zero-bias junction of FE Hf0.5Zr0.5O2(001) (Pca2_1) with Ti-terminated TiN(111) on both sides, 8 cation planes thick, ordered alloy, rock-salt TiN strained to fit the film, single domain, polarization counted from cubic fluorite, with Al in place of all the outermost cations and 1/2 O removed for each outermost cation at its top interface, polarized toward the top interface; r2SCAN+rVV10 (remark: the same calculation in HSE06 missed its lab check; an interface reacted); Φn (P pointing away from the interface) 0.89 eV; electron Schottky barrier height with polarization pointing toward the interface 0.56 eV; hole SBH at the interface on the tail side of the polarization vector 3.70 eV; hole SBH at the interface on the head side of the polarization vector 4.04 eV
monoclinic P21/c HfO2 (001) film sandwiched between short-circuited Rh(110) electrodes, thickness 8 cation planes, lattice fixed to that of the polar phase, twofold (a) axis along the long axis of the polar phase, fcc Rh electrodes matched to the film, abrupt single-domain; PBEsol on r2SCAN+rVV10 geometries (remark: the same calculation in HSE06 missed its lab check); ΦBn averaged over both interfaces 1.44 eV; EF − E_VBM (mean of both interfaces) 2.61 eV